With HISS, we obtain for a Ge dangling bond (backed by three O) near the interface of GeO2 on Ge(001) (3.7 Å into the amorphous GeO2 from interface 2, total charge 0, reaction: Ge• + HF → Ge-F + H) (remark: one path at one site in one model; not checked against measurements) a total-energy change from initial to final state of 1.07 eV.
With HSE06 on r2SCAN geometries, we obtain for a Ga atom (bonded to 4 O; 3.34 Å from the defect) at an O vacancy (charge +2; the missing O was bonded to 1 In and 3 Zn; nearest metals Zn at 2.0 Å, Zn at 2.0 Å, In at 2.4 Å, Zn at 2.5 Å and Zn at 2.9 Å) in In-Ga-Zn oxide (amorphous, 1:3:6 metal atomic ratio) (remark: such values missed their lab check; a learned potential made the glass) a quadrupole interaction constant C_Q of the ⁷¹Ga nucleus of -16.9 MHz.
With harmonic transition-state theory on RPBE//rev-vdW-DF2, we obtain for H loss from SiH3Cl* to give SiH2Cl* and H* on the Si-terminated (10-12) facet of NbSi2 already carrying 5.2 I adatoms per nm² (periodic surface cell of 1.53 square nanometres) (remark: the saddle has no imaginary mode on a rigid slab; the layer rearranges into a higher form than its reference, and a lower one may exist; getting through the layer probably has a higher barrier; the reactant is unbound in this method, so this means little) a log10 k_fwd (s⁻¹) at 200 °C of 9.3, a log10 k_fwd (s⁻¹) at 300 °C of 9.6 and a log10 k_fwd (s⁻¹) at 400 °C of 9.8.
Calculations on aluminum-doped CdTe (F-43m) with a dopant concentration of 9.0×10²⁰ atoms/cm³ (6.25% of the cadmium replaced) (r2SCAN+rVV10 cell dimensions of the dopant-free crystal, periodic dopants in the neutral charge state, local point group -43m) with DFT-r2SCAN (remark: not checked against measurements) yield a mean Al nearest-neighbour bond length of 2.665 Å, an off-site displacement of the aluminum atom of 0.00 Å and an average nearest-neighbor distance of the replaced atom in the undoped crystal of 2.822 Å.
Calculations on an O atom (bonded to 2 In and 1 Zn at 1.98 to 2.12 Å) in In-Ga-Zn oxide (amorphous, 3:2:1 metal atomic ratio) (undefected host, quenched structure no. 5) with HSE06 on r2SCAN geometries (remark: such values missed their lab check; a learned potential made the glass) yield an oxygen-17 quadrupolar coupling C_Q of -4.06 MHz.
With DD-r2SCAN, we obtain for a N–H defect pair (N_{As}–H_{i}) in zincblende gallium arsenide (spin-polarized, total moment 1 μB at charge state 0 and 0 μB at charge state -1, not the lowest-energy structure but a metastable one at charge state -1) (remark: one charge would lose its carrier to a band; such values missed their lab check) an E(q = 0, R_eq of q = -1) − E(q = 0, R_eq of q = 0) of 0.32 eV, a HR factor, q = 0, starting at the q = -1 geometry of 20, a ħω_eff, charge state q = 0, along the 0/-1 configuration coordinate of 16 meV, an E(q = -1, R_eq of q = 0) − E(q = -1, R_eq of q = -1) of 0.25 eV, a HR factor, q = -1, starting at the q = 0 geometry of 15 and a ħω_eff, charge state q = -1, along the 0/-1 configuration coordinate of 16 meV.
Calculations on outward diffusive transport of hydrogen at the stepped (211)-oriented Rh surface (initial state: most stable site 2.15–4.3 Å deep, final state: most stable subsurface site down to 2.15 Å, moving atom: the most weakly adsorbed of 7 H per cell (9.9 nm⁻²), others remain adsorbed) with RPBE on rescaled rev-vdW-DF2 geometries (remark: not checked against measurements) yield an overall activation barrier E_a (not ZPE-corrected) of 0.33 eV.
Calculations on the band of the antisymmetric Al-N stretch of N bonded to two Al and two C (mixed with the skeletal bend at N bonded to two Al and two C; one mode per cell) at the reacting site before the step SiMe3* → SiMe2* + Me* (earlier: SiMe3(NMe2) dissociates at its bond to NMe2) on bare Al(111) surface (slab model with a cell area of 1.1 nm²) with rev-vdW-DF2 (remark: not checked against measurements) yield an out-of-plane IR intensity per cell of 0.9 km/mol.
Calculations on the exchange reaction SiF4(g) + SiH3N(CH3)2(g) → SiF3N(CH3)2(g) + SiH3F(g) with ωB97X-D3(BJ) yield a molar reaction entropy Δ_rS at T = 298 K and p = 1 bar of 2.9 J/(mol K).
Calculations on the aqueous cleavage of the Si-O bond of Si(CH3)2(OH)-OH (a cluster model of a low-k organosilicate) by OH⁻ (with 3 extra explicit water molecules and 1 M etchant, via an associative route) with ωB97M-V/SMD//B3LYP-D4 (remark: this method missed its lab check) yield an electronic energy ΔE of the prereaction complex referenced to the free reactants of -64.8 kJ mol⁻¹, an electronic energy of TS1 (Si–O bond formation) relative to the isolated reactants of -8.4 kJ mol⁻¹, an electronic energy of the adduct intermediate relative to the separated reactants of -26.9 kJ mol⁻¹, a ΔE_elec of the Si–O bond-breaking transition state TS2 vs. separated reactants of -10.2 kJ mol⁻¹ and an electronic energy of the post-reaction complex with respect to the separated reactants of -60.7 kJ mol⁻¹.
Calculations on the third transition state in the aqueous cleavage of the Si-N bond of Si(NH2)2(OH)-N(SiH3)2 (a cluster model of silicon nitride) by H2PO4⁻ (3 further explicit waters, etchant at 1 mol/L, associative path; at this point: H transfer) with ωB97M-V/SMD//B3LYP-D4 yield a Wiberg bond order between the central Si and the leaving N of 0.47, an intrinsic atomic orbital partial charge on the central silicon atom of 1.76 e and a leaving N atom charge (IAO) of -1.22 e.
With RPBE on rescaled r2SCAN geometries, we obtain for the bound P–vacancy pair, with the vacancy on the N site, in dititanium nitride (Ti2N) (No. 136) (P at a site neighboring 6 Ti) (remark: not checked against measurements; the lowest interstitial has a host atom off its site, which may take a high barrier to reach; in the undisturbed crystal it would dissolve less, bind to vacancies more strongly and perhaps move faster) a vacancy trapping energy of interstitial phosphorus neglecting zero-point energy (positive when trapping is favorable) of 1.89 eV and an energy released when the vacancy captures an interstitial P atom (positive if exothermic, with r²SCAN zero-point correction) of 1.88 eV.
With DFT-r2SCAN, we obtain for N diffusion along the coincidence interface of Cu(111) with β-Si3N4(0001) (9:1 coincidence cell, rotation angle 0°, Si3N4 strained by -0.3% and -0.3%) (remark: this method missed its lab check; an idealized interface) a segregation energy from the Cu lattice interior, most stable bulk site as reference (negative = stable segregation) of -1.94 eV.
Calculations on the recoil ejection of HfF5 from the surface of initially bare amorphous HfO2, then modified (O replaced by 2 F: 5.0 per nm²) (kick along the outward normal to the group HfF5 as a whole with ligands that it shared with its neighbours, which has 1 Hf-F and 4 F-Hf bonds to the surface and whose Hf lies 1.87 Å below the highest atom, 1.19 nm² cell at 0 K) with PBEsol on r2SCAN geometries (remark: not checked against measurements; a learned potential made the glass) yield an energy to remove a neutral HfF5 fragment to infinity without any relaxation of 12.07 eV.
With HSE06 on r2SCAN geometries, we obtain for an O atom (bonded to 1 In and 2 Ga; to 2 In and 2 Ga without the defect; 2.13 Å from the defect) at an O vacancy holding one H (charge +1; as H on metal; the missing O was bonded to 1 In and 2 Ga; nearest metals Ga at 1.9 Å, In at 2.2 Å, Ga at 2.3 Å, Ga at 3.1 Å and Ga at 3.7 Å) in amorphous In-Ga oxide (In:Ga = 1:2) (remark: such values missed their lab check; a learned potential made the glass) an oxygen-17 quadrupolar coupling C_Q of 6.69 MHz.
Calculations on the reactant complex of the gas-phase protolysis Al(CH3CH(CH3)O)(CH3O)(CH3) + CH3OH → Al(CH3CH(CH3)O)(CH3O)2 + CH4 (multiplicity = 1) with ωB97X-D3(BJ) yield a r_Al–C (bond cleaved in the reaction) of 1.95 Å, a bond order (Mayer) of the Al–C bond broken on going from reactants to products of 1.11, a r_H–O (bond cleaved in the reaction) of 0.97 Å, a bond order (Mayer) of the H–O bond broken on going from reactants to products of 0.91, an Al–O separation for the bond created by the reaction of 1.98 Å and an Al–O Mayer BO (bond made in the reaction) of 0.50.
Calculations on a Ga atom (bonded to 5 O; 3.57 Å from the defect) at an O vacancy (charge +2; the missing O was bonded to 3 In; nearest metals In at 2.3 Å, In at 2.6 Å, Ga at 2.9 Å, In at 3.3 Å and Ga at 3.4 Å) in amorphous oxide of In and Ga in the atomic ratio 2:1 with DFT-r2SCAN (remark: not checked against measurements; a learned potential made the glass; without the cell's charged background, about 0.2 eV higher per unit of positive charge; with the core hole its sign may differ) yield an initial-state Ga 1s binding energy relative to the average for gallium in the defect-free film of -0.12 eV and an initial-state contribution to the Ga 1s binding energy shift, referenced to the same atom with no defect present of 0.01 eV.
With PBE0-D3(BJ) on r2SCAN+rVV10 geometries, we obtain for the reaction Ga-O + NH3 → Ga-NH2 + H-O of one molecule with one Ga-O bond in glassy InGaZnO4 (lowest-lying among such bonds considered) (remark: the same calculation in r2SCAN+rVV10 missed its lab check on reaction energies; a learned potential made the glass; the search is unsure in glasses with a metal; the attacked bond doesn't fully break; includes a lasting rearrangement of the glass) an overall reaction energy from the free gas molecule and guest-free glass to the product (negative if downhill) of -0.31 eV.
With HSE06 band edges on the r2SCAN+rVV10 line-up, we obtain for a shorted capacitor of tetragonal (P4mm) BaTiO3 (001) on SrO-ended SrRuO3(001) and under TiN(001) (17 cation planes thick, ending in TiO2, cubic perovskite SrRuO3 and rock-salt TiN strained to fit the film, abrupt single-domain model, polarized away from the top interface) (remark: this method missed its lab check; the top electrode is strained by up to 6.1%; sensitive to the k-mesh; sensitive to spin; a band edge is near the Fermi level in r2SCAN+rVV10, so carriers may spill into the film; electrons in the film probably pin an interface's barrier) an n-type SBH (polarization away from the interface) of 0.45 eV, a Schottky barrier for electrons Φ_Bn (P toward the contact) of 0.49 eV, a hole barrier height for polarization directed away from the interface of 2.89 eV and a Schottky barrier for holes Φ_Bp (P toward the contact) of 2.85 eV.
Calculations on a Hf–Zr defect pair (Hf_{La}–Zr_{La}) in hexagonal lanthanum oxide (No. 164) (charge +1, spin 1/2, about Cs symmetry, nucleus: La with 7 O at 2.36 to 2.79 Å, 6.49 Å from the atom with the most spin, mean of 2 alike) with PBEsol on HSE06 geometries (remark: this charge is never the stable one; the isotropic part lacks core polarization) yield an A_iso(¹³⁹La) of 15.4 MHz and a b(¹³⁹La) (A∥ = a_iso + 2b) of -0.27 MHz.
With DFT-r2SCAN, we obtain for vacancy-mediated Zn diffusion in Ti2AlC (No. 194) (replacing aluminum, with an aluminum-site vacancy as its partner) (remark: not checked against measurements; activation energies built on it missed their lab check) an in-plane migration barrier, (001) plane of 0.88 eV and a peak energy of the highest impurity–vacancy exchange step, measured from the most strongly bound impurity–vacancy pair of 0.59 eV.
With r2SCAN+rVV10, we obtain for an S atom (bonded to H and C, and to Ta of the surface) of intact adsorbed EtSH on a-Ta2O5 (4.7 OH/nm²) (θ = 0.79 nm⁻²) (remark: one small patch, and a learned potential made the glass; the surface is metastable, as it has a lower form) a sulfur–hydrogen bond length of 1.34 Å, a sulfur–carbon bond length of 1.83 Å, a length of the S-Ta bond to the substrate of 2.86 Å and a z coordinate relative to the highest non-hydrogen atom of the slab without adsorbate of -1.3 Å.
Calculations on Si–N bond cleavage by HF2⁻ at SiF2-NH in the SiF2NH(SiH2NH) ring (silicon nitride cluster model) in aqueous solution (with 3 extra explicit water molecules and 1 M etchant, via an associative route) with ωB97M-V/C-PCM//B3LYP-D4 (remark: this method missed its lab check; in ωB97M-V/SMD it lies below a neighboring minimum, so is no barrier from that side) yield an activation free energy from the separated reactants to the first transition state (Si–F bond formation) at 25 °C of 31.7 kJ mol⁻¹.
With DFT-r2SCAN, we obtain for a Sc dopant on a Zn site (Sc_{Zn}) in ordered Mg0.25Zn0.75Se (No. 215) (alloy with an ordered atomic arrangement) a distance between Sc and its nearest neighbor Se in the 0 charge state of 2.63 Å and a displacement of Sc from the lattice site in charge state 0 of 0.02 Å.